Calculated properties

| Compound | Space group | System | Theory | IS (119Sn) [mm/s] |
|---|---|---|---|---|
| AgCuSnTe$_{3}$ | P2$_{1}$/m, no. 11 | element: Sn | r2SCAN+rVV10, calibrated | 2.92 |
| ZrSnF$_{6}$ | P2/c, no. 13 | element: Sn | r2SCAN, calibrated | 4.11 |